{"compound": "PbThF6", "space_group": "P-6m2", "method": "HSE", "theoretical E_gap [eV]": 5.81}